Calculated properties

DFT-PBEsol gives In₂Sc₂YN₅ (R3̄m) a calculated band gap of 1.28 eV.
WC predicts that Ba₃MgNb₂O₉ (barium magnesium niobate) (P3̄m1) has a mean electron mass of 0.72 electron masses.
DFT-PBE gives ordered Zr₀.₅Hf₀.₅O₂ (P4̄m2) a density of 8.104 g/cm³, a mean distance to the nearest neighbour of 2.069 Å, a lattice constant a of 3.605 Å, a lattice constant c of 5.262 Å and a mean distance from the Hf site to its 4 nearest neighbours of 2.065 Å.
DFT-PBE predicts that Mn2SeTe (P-6m2) (+1% biaxial strain in the (11-20) plane, other dimensions held) has a net moment of 0.00 μB per atom.
DFT-PBE gives BiPtRhLi (F4̄3m) a density of states within about 0.2 eV of the Fermi level of 0.897 states/eV per atom and a mean Fermi velocity of 2.687 10⁵ m/s.
DFT-PBE gives HgPb₃Se₄ (R3̄m) an energy of formation of -0.43 eV per atom.
DFT-PBE gives ordered CdSe₀.₅Te₀.₅ (P3m1) a bulk modulus of 39 GPa.
MACE-MPA-0 (machine-learned potential) predicts that Sn₂Cu₃Ni₃ (Amm2) (+1.5% biaxial strain parallel to (001)) has an energy relative to the unstrained cell of 3.518 meV/atom and a mean in-plane stress, positive in tension of 2.687 GPa.
PW91 gives ScAuSe₂ (P3m1) a calculated band gap of 0.00 eV.
DFT-PBEsol gives CuAg₃Co₂ (P2/m) (shear strain of +1.5% between the [100] and [010] directions) a density of states within about 0.2 eV of the Fermi level of 0.919 states/eV per atom, a spin polarisation near the Fermi level of -67.28 %, a largest spin moment on one atom of 1.720 μB, an energy relative to the unstrained cell of 0.545 meV/atom and a shear stress of 0.824 GPa.
PBE+D3(BJ) gives ordered Hf₀.₅Ti₀.₅Cl₄ (P2) (under uniaxial strain of -1.5% in the [001] direction) a lattice constant a of 6.051 Å, a lattice constant b of 7.376 Å, a lattice constant c of 6.139 Å, a density of 3.227 g/cm³, a mean distance to the nearest neighbour of 2.319 Å and a shortest distance from Cl to its first shell of neighbours of 2.182 Å.
DFT-PBEsol gives PdCo₂ (Immm) (-3% biaxial strain parallel to (001)) a longest distance from Pd to its first shell of neighbours of 2.604 Å and a strain normal to the (001) plane of 3.391 %.